scheelite-type silver pertechnetate
functional: HSE
calculated smallest direct band-gap energy E$_{g}$,dir: 2.92 eV

CsSb$_{2}$F$_{7}$ in No. 15
functional: HSE
calculated E$_{gap}$: 5.7 eV

CrScF$_{6}$ in No. 225
functional: r²SCAN
mean atomic volume: 15 Å³/atom

Ba2CdAu2O6 in P2/m, no spin
functional: r2SCAN+rVV10
density: 7.44 g/cm^3
cohesive energy: 4.27 eV atom⁻¹

SiC$_{2}$F$_{5}$ in No. 2
functional: r²SCAN
total magnetic moment per atom: 0.0 Bohr magnetons per atom

L10 MnGa in P4/mmm
functional: GGA-PBE
density: 7.71 g/cm^3
formation energy with respect to competing phases: 10 meV/atom
cohesive energy: 3.37 eV atom⁻¹
D(E$_{F}$): 0.47 per eV per atom

NaCo2O3(OH) in P21/m
functional: r²SCAN
total magnetic moment per atom: 0.0 Bohr magnetons per atom

PtRb$_{2}$Br$_{2}$Cl$_{3}$ in No. 139
functional: r2SCAN+rVV10
mean atomic volume: 31 Å³/atom

Ag3FeSc3RhO9 in P3m1
functional: r2SCAN+U
energy gain of the lowest magnetic state found (collinear or noncollinear) over the trial's own order: 20.9 meV per magnetic atom
energy gain of noncollinear order at fixed geometry: 23.2 meV per magnetic atom
energy gain of noncollinear order over the lowest collinear state: 20.2 meV per magnetic atom
stabilization energy of the lowest collinear or noncollinear state relative to the ferromagnet: 289 meV per magnetic atom

Ta$_{2}$ScC$_{3}$ in No. 139
functional: GGA-PBEsol
E$_{f}$: -0.7 eV atom⁻¹

NiLaGeN in No. 129
functional: r²SCAN
remark: the magnetic order is undecided
total magnetic moment per atom: 0.0 Bohr magnetons per atom

Ru$_{2}$B$_{3}$ in No. 194
functional: r²SCAN
bulk modulus B$_{0}$: 317 GPa